Calculated properties

When the reaction O-InMe2* + H2Se → O-InMe(SeH)* + CH4 (co-reactant's ligand exchange; following O-H* + InMe3 → O-InMe2* + CH4; the grafted In is bonded to one O and one OH of the surface) on SiO$_2$(101) (α-cristobalite, 4.9 single silanols/nm²) (1.63 nm² supercell) is calculated with r2SCAN+rVV10, the highest occupied level of the slab (before the step, relative to vacuum) is -6.59 eV, the lowest unoccupied level of the slab (before the step, relative to vacuum) is -1.40 eV and the change in the cell's outward dipole (at the transition state, from the surface before the step) is -0.05 e Å. We ran r2SCAN+rVV10 on the etch step (*N)2(*NH)SiCl + HF(g) + H2O(g) → (*N)2SiClF + *NH2 + H2O(g) (HF breaking the Si-N back bond (to *NH), with H2O as the proton's relay) on Cl/NH-terminated β-Si$_3$N$_4$(0001) (6.0 Cl/nm², 6.0 NH/nm²) (1.50 nm² surface cell) (remark: one edge is a state of the slab's back; the path runs on past a lower adduct) and found that its highest occupied level of the slab (after the step, with any gaseous product gone, relative to vacuum) is -6.56 eV and its lowest unoccupied level of the slab (after the step, with any gaseous product gone, relative to vacuum) is -1.98 eV. When the etch step (*C)SiH3 → *CH + SiH2(g) (SiH2 leaving; once the site has reacted with 2 H2) on H-terminated 4H-SiC(0001) (one H per surface Si atom) (0.98 nm² surface cell) is calculated with r2SCAN+rVV10 (remark: on the hexagonally stacked one of this polytype's two terraces), the highest occupied level of the slab (before the step, relative to vacuum) is -6.03 eV and the lowest unoccupied level of the slab (before the step, relative to vacuum) is -3.22 eV. We ran r2SCAN+rVV10 on the etch step *AlF + *O + HF(g) + H2O(g) → *AlF-F + *O-H + H2O(g), where F is shared with Al (HF splitting its H-F bond over AlF and O, with H2O as the proton's relay) on fluorinated α-Al$_2$O$_3$(0001) with surface densities of 5.1 nm⁻² terminal F and 5.1 nm⁻² bridging F (at a site with one Al that starts bonded to O at 1.78, O at 1.80, O at 1.88, O at 1.92, O at 1.97 and F at 1.89 Å, 1.37 nm² cell) and found that its highest occupied level of the slab (before the step, relative to vacuum) is -10.29 eV and its lowest unoccupied level of the slab (before the step, relative to vacuum) is -3.76 eV. When the etch step (*Ge)SiBr3 + H2O(g) → *GeH + SiBr3(OH)(g) (H2O breaking the last Si-Ge back bond) on (111) surface of germanium with every outermost atom terminated by a single hydrogen atom (1.25 nm² surface cell) is calculated with r2SCAN+rVV10 (remark: its k-points omit Γ, so the gap may be too wide), the highest occupied level of the slab (before the step, relative to vacuum) is -4.95 eV, the lowest unoccupied level of the slab (before the step, relative to vacuum) is -3.46 eV and the highest occupied level of the slab (after the step, with any gaseous product gone, relative to vacuum) is -4.69 eV. We ran r2SCAN+rVV10 on the etch step Cl2(g) → Cl (on a further Si) + Cl (on the site's own Si and its neighbour Si), with the surface's Si-Si and Si-Si parted (the first reaction of Cl2 near the Si-Si back bond of (*Si)(*SiH)2SiCl) on (110) surface of silicon with every outermost atom terminated by a single hydrogen atom (1.25 nm² surface cell) (remark: its k-points omit Γ, so the gap may be too wide) and found that its highest occupied level of the slab (before the step, relative to vacuum) is -5.47 eV and its lowest unoccupied level of the slab (before the step, relative to vacuum) is -3.39 eV.